Calculated properties

Within r²SCAN+rVV10+SOC, As2SSe2 [C2/m] is found to have a volume of 22.1 Å³/atom.
TlMoHf2 [Cmmm] was studied in r2SCAN, where its volume equals 20.2 Å³/atom.
GaAuHf [F-43m] (biaxial ε∥ = +1%, (001) plane) was studied in PBEsol, where its volume equals 20.0 Å³/atom.
Pt5Ca [P6/mmm] was studied in HSE06, where its density of states within about 0.2 eV of the Fermi level equals 0.432 states/eV per atom.
post-aragonite strontium carbonate [Pmmn] was studied in optB88-vdW (remark: doubtful), where its electron effective mass equals 2.71 m_e.
Sr2Bi2O7 [Imma] was studied in SevenNet-0 (machine-learned potential), where its volume equals 15.8 Å³/atom.
Within PET-OMAD-S+D3(BJ) (machine-learned potential), ScLuTe2BrCl [Pmm2] (biaxial ε∥ = -1.5%, (001) plane) is found to have an energy relative to the unstrained cell of 4.109 meV/atom and a mean in-plane stress, positive in tension of -1.603 GPa.
Ga3Co4Mn [R-3m] (biaxial ε∥ = -1.2%, (0001) plane) was studied in PBEsol (remark: without LO-TO splitting), where its highest zone-center phonon equals 283 cm-1.